transition-state theory on RPBE with r2SCAN+rVV10's prefactor gives a single Cu adatom on two layers of pseudomorphic Zn on Cu(111) (remark: not checked against measurements; the adatom is metastable, as it's lower once it enters or rearranges the surface; the added element's arrangement is assumed; only a scale, as the barrier is under 3 kT) a rate per path of hopping in the easiest direction (25 °C) of 4.5e+11 s⁻¹ and a rate per path of hopping in the easiest direction (100 °C) of 6.3e+11 s⁻¹.

transition-state theory on r2SCAN+rVV10 predicts that a single V adatom on the Ta(110) surface (remark: this method missed its lab check on barriers) has a rate per path of hopping in the easiest direction (25 °C) of 5.1e+07 s⁻¹, a rate per path of hopping in the easiest direction (100 °C) of 4.3e+08 s⁻¹, a rate per path of hopping in the easiest direction (250 °C) of 4.9e+09 s⁻¹ and a rate per path of hopping in the easiest direction (400 °C) of 1.9e+10 s⁻¹.

transition-state theory on r2SCAN+rVV10 predicts that an isolated Ir atom adsorbed on graphene at +3% biaxial strain (remark: this method missed its lab check on barriers; only a scale, as the barrier is under 3 kT) has a rate per path of hopping in the easiest direction (25 °C) of 1.2e+11 s⁻¹, a rate per path of hopping in the easiest direction (100 °C) of 1.8e+11 s⁻¹, a rate per path of hopping in the easiest direction (250 °C) of 3e+11 s⁻¹ and a rate per path of hopping in the easiest direction (400 °C) of 4e+11 s⁻¹.